Formula	Case	Functional	Remark	Size of the quadrupole coupling C_Q of ²H (mean over 29 sites) [MHz]	Size of the quadrupole coupling C_Q of ²H (lowest of 29 sites) [MHz]	Size of the quadrupole coupling C_Q of ²H (highest of 29 sites) [MHz]	Scatter (1σ) of the size of the quadrupole coupling C_Q of ²H (over 29 sites) [MHz]	Size of the quadrupole coupling C_Q of ²H (mean over the 6 sites where it's bonded to 1 Ga) [MHz]
InGaZnO4 in a low-density amorphous state at 5.53 g/cm³	H on metal at an O vacancy holding one H (charge -1; with two electrons trapped on metals)	LAK on r²SCAN geometries	such values missed their lab check, which had only other elements; a learned potential made the glass; some sites may ionize in a larger cell; some sites aren't minima in HSE06; some sites include a lasting rearrangement of the glass; most sites are probably less stable than at charge +1	0.066	0.024	0.093	0.018	0.076